Computed values

orthorhombic MoTa$_3$S$_6$Se$_2$ in Imm2, Sb dopant on a S site (Sb$_{S}$) (site 2 of 3), 1/12 substitution by r2SCAN+SOC => N(E) within ~0.4 eV of E$_F$ 0.492 states/eV per atom
orthorhombic Ni$_3$Pt$_3$Fe$_2$ in Pmmm, neutral vacant Ni site (Va$_{Ni}$) (site 3 of 3), 32-atom supercell, elemental reference states by SevenNet-0 (machine-learned potential) => E$_{form}$ 0.84 eV